transition-state theory on rev-vdW-DF2 on r2SCAN+rVV10 geometries gives one CO molecule in GeS2 (amorphous) (remark: not checked against measurements; a learned potential made the glass; uncertain by an order of magnitude or more; a real film may be far more permeable; in some cells the barrier is only a lower bound for its path, or one of the path's saddles is unconfirmed, so the barrier may be too low) a log10 of the permeability in mol/(m s Pa) (dilute gas, 25 °C, median over 5 cells) of -23.6, a log10 of the permeability in mol/(m s Pa) (dilute gas, 200 °C, median over 5 cells) of -20.4 and a log10 of the permeability in mol/(m s Pa) (dilute gas, 400 °C, median over 5 cells) of -18.7.
transition-state theory on r2SCAN+rVV10 predicts that one Ne atom in Sc2O3 (amorphous) (at one cell's bottleneck, in a ring of 4 Sc and 4 O atoms, centred 1.54 Å from the nearest atom of the undisturbed glass, closest contact Ne to Sc 2.23 Å) (remark: not checked against measurements; a learned potential made the glass; bonds of the glass change; uncertain by an order of magnitude or more; a real film may be far more permeable) has a log10 of the permeability in mol/(m s Pa) (that cell's, dilute gas, 25 °C) of -55.6, a log10 of the permeability in mol/(m s Pa) (that cell's, dilute gas, 200 °C) of -40.2 and a log10 of the permeability in mol/(m s Pa) (that cell's, dilute gas, 400 °C) of -32.5.
transition-state theory on r2SCAN on r2SCAN+rVV10 geometries gives one CO2 molecule in TiSi2O6 (amorphous) (remark: not checked against measurements; a learned potential made the glass; for the intact gas, which may also react with the glass; uncertain by an order of magnitude or more; a real film may be far more permeable; in some cells counted from a lower form of the glass) a log10 of the permeability in mol/(m s Pa) (dilute gas, 200 °C, median over 5 cells) of -29.5, a log10 of the permeability in mol/(m s Pa) (dilute gas, 400 °C, median over 5 cells) of -25.5 and a log10 of the permeability in mol/(m s Pa) (dilute gas, 900 °C, median over 5 cells) of -21.3.
transition-state theory on r2SCAN+rVV10 predicts that one triplet O2 molecule in Nb2O5 (amorphous) (at one cell's bottleneck, in a ring of 6 Nb and 6 O atoms, centred 2.33 Å from the nearest atom of the undisturbed glass, closest contact O to O 2.57 Å) (remark: not checked against measurements; a learned potential made the glass; bonds of the glass change; the search can miss sites where the gas takes an electron or reacts; uncertain by an order of magnitude or more; a real film may be far more permeable) has a log10 of the permeability in mol/(m s Pa) (that cell's, dilute gas, 25 °C) of -22.4, a log10 of the permeability in mol/(m s Pa) (that cell's, dilute gas, 200 °C) of -19.7 and a log10 of the permeability in mol/(m s Pa) (that cell's, dilute gas, 400 °C) of -18.3.
transition-state theory on PBE0-D3(BJ) on r2SCAN+rVV10 geometries gives one Ar atom in WO3 (amorphous) (remark: not checked against measurements; a learned potential made the glass; its cells are open ones, with large voids; uncertain by an order of magnitude or more; a real film may be far more permeable; in some cells one of the path's saddles is unconfirmed, so the barrier may be too low, or a lower path may be missing, or the top is approximate, as no saddle converged) a log10 of the permeability in mol/(m s Pa) (dilute gas, 200 °C, median over 3 cells) of -12.5 and a log10 of the permeability in mol/(m s Pa) (dilute gas, 400 °C, median over 3 cells) of -12.7.
transition-state theory on r2SCAN on r2SCAN+rVV10 geometries predicts that one He atom in CaMgSi2O6 (amorphous) (remark: not checked against measurements; a learned potential made the glass; uncertain by an order of magnitude or more; a real film may be far more permeable; in some cells what the saddle joins is unconfirmed, or the barrier is only a lower bound for its path) has a log10 of the permeability in mol/(m s Pa) (dilute gas, 25 °C, median over 5 cells) of -29.2, a log10 of the permeability in mol/(m s Pa) (dilute gas, 200 °C, median over 5 cells) of -23.2, a log10 of the permeability in mol/(m s Pa) (dilute gas, 400 °C, median over 5 cells) of -20.2 and a log10 of the permeability in mol/(m s Pa) (dilute gas, 900 °C, median over 5 cells) of -17.3.
transition-state theory on r2SCAN+rVV10 predicts that one triplet O2 molecule in Hf2Si2O5N2 (amorphous) (diffusion bottleneck in a single cell, its center 1.23 Å from the closest atom of the guest-free glass, closest contact d(O–Hf) = 2.16 Å) (remark: not checked against measurements; a learned potential made the glass; bonds of the glass change; the search can miss sites where the gas takes an electron or reacts; for the intact gas, which may also react with the glass; what the saddle joins is unconfirmed; the gas is partly an ion, which semilocal DFT favours; some of the gas's spin passes to the glass; the top is approximate, as no saddle converged; uncertain by an order of magnitude or more; a real film may be far more permeable) has a log10 of the permeability in mol/(m s Pa) (that cell's, dilute gas, 25 °C) of -55.0, a log10 of the permeability in mol/(m s Pa) (that cell's, dilute gas, 200 °C) of -40.6, a log10 of the permeability in mol/(m s Pa) (that cell's, dilute gas, 400 °C) of -33.3 and a log10 of the permeability in mol/(m s Pa) (that cell's, dilute gas, 900 °C) of -25.7.
transition-state theory on r2SCAN+rVV10 gives one Ne atom in InGaZnO4 (amorphous) (remark: not checked against measurements; a learned potential made the glass; uncertain by an order of magnitude or more; a real film may be far more permeable; in some cells a lower path may be missing, or the top is approximate, as no saddle converged) a log10 of the permeability in mol/(m s Pa) (dilute gas, 25 °C, median over 5 cells) of -54.9, a log10 of the permeability in mol/(m s Pa) (dilute gas, 200 °C, median over 5 cells) of -39.8 and a log10 of the permeability in mol/(m s Pa) (dilute gas, 400 °C, median over 5 cells) of -32.2.
transition-state theory on r2SCAN+rVV10 gives one Ar atom in amorphous LaAlO3 (at one cell's bottleneck, in a ring of 1 Al, 4 La and 5 O atoms, centred 1.65 Å from the nearest atom of the undisturbed glass, closest contact Ar to O 2.60 Å) (remark: not checked against measurements; a learned potential made the glass; bonds of the glass change; uncertain by an order of magnitude or more; a real film may be far more permeable) a log10 of the permeability in mol/(m s Pa) (that cell's, dilute gas, 25 °C) of -58.8, a log10 of the permeability in mol/(m s Pa) (that cell's, dilute gas, 200 °C) of -42.3 and a log10 of the permeability in mol/(m s Pa) (that cell's, dilute gas, 400 °C) of -34.0.
transition-state theory on r2SCAN+rVV10 gives one CO2 molecule in amorphous GeSe2 (at one cell's bottleneck, centred 1.75 Å from the nearest atom of the undisturbed glass, closest contact C to Se 2.99 Å) (remark: not checked against measurements; a learned potential made the glass; may hold only below about 10^5 Pa; counted from a lower form of the glass; uncertain by an order of magnitude or more; a real film may be far more permeable) a log10 of the permeability in mol/(m s Pa) (that cell's, dilute gas, 25 °C) of -31.0.
transition-state theory on PBE0-D3(BJ) on r2SCAN+rVV10 geometries gives one Ar atom in GeSe (amorphous) (remark: not checked against measurements; a learned potential made the glass; uncertain by an order of magnitude or more; a real film may be far more permeable; in some cells the top is approximate, as no saddle converged, or what the saddle joins is unconfirmed, or the barrier is only a lower bound for its path, or a lower path may be missing) a log10 of the permeability in mol/(m s Pa) (dilute gas, 25 °C, median over 5 cells) of -39.6, a log10 of the permeability in mol/(m s Pa) (dilute gas, 200 °C, median over 5 cells) of -30.1 and a log10 of the permeability in mol/(m s Pa) (dilute gas, 400 °C, median over 5 cells) of -25.2.
transition-state theory on r2SCAN+rVV10 predicts that one He atom in amorphous La2Si2O7 (at one cell's bottleneck, in a ring of 3 La, 2 Si and 5 O atoms, centred 1.85 Å from the nearest atom of the undisturbed glass, closest contact He to O 2.20 Å) (remark: not checked against measurements; a learned potential made the glass; uncertain by an order of magnitude or more; a real film may be far more permeable) has a log10 of the permeability in mol/(m s Pa) (that cell's, dilute gas, 25 °C) of -23.7, a log10 of the permeability in mol/(m s Pa) (that cell's, dilute gas, 200 °C) of -19.8, a log10 of the permeability in mol/(m s Pa) (that cell's, dilute gas, 400 °C) of -17.9 and a log10 of the permeability in mol/(m s Pa) (that cell's, dilute gas, 900 °C) of -15.9.
transition-state theory on r2SCAN+rVV10 gives one He atom in In2O3 (amorphous) (at one cell's bottleneck, in a ring of 4 In and 4 O atoms, centred 1.41 Å from the nearest atom of the undisturbed glass, closest contact He to In 2.17 Å) (remark: not checked against measurements; a learned potential made the glass; bonds of the glass change; uncertain by an order of magnitude or more; a real film may be far more permeable) a log10 of the permeability in mol/(m s Pa) (that cell's, dilute gas, 25 °C) of -37.6, a log10 of the permeability in mol/(m s Pa) (that cell's, dilute gas, 200 °C) of -28.6 and a log10 of the permeability in mol/(m s Pa) (that cell's, dilute gas, 400 °C) of -24.1.
transition-state theory on r2SCAN+rVV10 predicts that one CO2 molecule in Si36O75H6 model of amorphous SiO2 with a 1:6 OH-to-Si ratio (at one cell's bottleneck, in a ring of 11 Si and 11 O atoms, centred 1.91 Å from the nearest atom of the undisturbed glass, closest contact O to H 2.18 Å) (remark: not checked against measurements; the glass is a bond-switching model; uncertain by an order of magnitude or more; a real film may be far more permeable) has a log10 of the permeability in mol/(m s Pa) (that cell's, dilute gas, 200 °C) of -26.1 and a log10 of the permeability in mol/(m s Pa) (that cell's, dilute gas, 400 °C) of -23.0.
transition-state theory on r2SCAN+rVV10 predicts that one He atom in As2Se3 (amorphous) (diffusion bottleneck in a single cell, its center 2.47 Å from the closest atom of the guest-free glass, closest contact d(He–As) = 2.77 Å) (remark: not checked against measurements; a learned potential made the glass; uncertain by an order of magnitude or more; a real film may be far more permeable) has a log10 of the permeability in mol/(m s Pa) (that cell's, dilute gas, 25 °C) of -18.9, a log10 of the permeability in mol/(m s Pa) (that cell's, dilute gas, 200 °C) of -16.6 and a log10 of the permeability in mol/(m s Pa) (that cell's, dilute gas, 400 °C) of -15.5.